crystal  space group  case  functional  result
Y₃Sb₂Te  P-3m1  -  r²SCAN  mean atomic volume 29.8 A^3/atom
monoclinic InVO4  C2/m  Mn substituting for In (site 2 of 2), 1 in 4  r²SCAN  total spin magnetic moment of the cell 4 μB; maximum local spin moment 3.446 μB
HfTaSe2Te2  P2/m  -  HSEsol  N(E) within ~0.2 eV of E_F 0.361 states/eV per atom
AlCoMnB₂(0 1 0) surface  Amm2  d_slab = 8.7 Å  PBEsol  surface energy σ 3.31 J/m^2
Mn2Fe2PdNi3  P4/mmm  -  PET-OMat-S (machine-learned potential)  G_VRH 63.68 GPa; Young's modulus (Voigt–Reuss–Hill average) 167.2 GPa; elastic stiffness coefficient c11 239.2 GPa; elastic stiffness coefficient c12 54.25 GPa; elastic stiffness coefficient c13 141.7 GPa; elastic stiffness coefficient c33 212.8 GPa
NbTaTi₂C₄(1 1 0) surface  P4mm  d_slab = 11.0 Å  r²SCAN  surface energy σ 1.68 J/m^2
CdZn3S4  Cm  (010) surface, 7.7 Å film  HSE06  ionisation energy 6.82 eV
Al₃Ga₂InP₆(1 0 0) surface  C2  d_slab = 5.9 Å  N12-SX  ionisation energy 6.02 eV